r²SCAN run on GaAlWO6 (P-421m, #113) finished: me* = 0.78 m_0
TPSS run on Ti2Si3C5 (R3m, #160) finished: me* = 0.72 m_0
mBJ run on MgPb4S3Se2 (Cm, #8), shear strain of +4.5% between the [001] and [010] directions finished: me* = 0.28 m_0
r²SCAN run on CaSrSn2O6 (P4/mmm, #123) finished: me* = 0.23 m_0
rSCAN run on Mo2SSe3 (P3m1, #156), (0001) biaxial strain, ε∥ = +2%, ε⊥ = 0 finished: me* = 0.64 m_0
r2SCAN+rVV10 run on Pb3SO6 (Cmcm, #63) finished: me* = 0.75 m_0
r²SCAN run on Cd2HgS3 (P3m1, #156) finished: me* = 0.07 m_0
rVV10 run on SnHfS4 (P3m1, #156) finished: me* = 0.55 m_0
GGA-PBEsol run on TaVO5 (P21/m, #11), uniaxially strained by +1% along [100] finished: me* = 2.38 m_0
PBE+D3(BJ) run on InGaS2 (P-6m2, #187), uniaxially strained by -0.75% along [1-100] finished: me* = 0.17 m_0
PBE+D4 run on AlGaO3 (Cm) finished: me* = 0.41 m_0
r²SCAN run on Ag2LiScF6 (Fm-3m, #225), under 6 GPa finished: me* = 0.48 m_0
GGA-PBEsol run on Lu2ScAlO6 (I4/m, #87), under 8 GPa finished: me* = 0.89 m_0
GLLB-SC run on Sc3InN4 (C2/m, #12), biaxial ε∥ = -1.5%, (001) plane finished: me* = 0.49 m_0
GGA-PBEsol run on cubic PbTiO3 (Pm-3m, #221) (remark: doubtful) finished: me* = 0.67 m_0
DFT-LDA run on Al4P2AsSb (Cm) (remark: doubtful) finished: me* = 0.32 m_0